DFT results

Q: What does LDA give for SnGe4Se4Te (R3m) (+0.75% biaxial strain in the (0001) plane)?
A: The strain energy is 0.863 meV per atom and the average in-plane stress (tensile positive) is 0.784 GPa.

Q: What does HISS give for ZnSrSO₅ (C2/c)?
A: The calculated minimum direct band gap is 4.717 eV and the hole effective mass (harmonic mean over directions) is 2.105 mₑ.

Q: What does DD-RSH-CAM+SOC give for InLuO₃ (P2₁/m)?
A: The calculated band gap Eg is 5.24 eV.

Q: What does r2SCANh give for MgCa₂Se₃ (Immm)?
A: The calculated minimum direct band gap is 3.818 eV.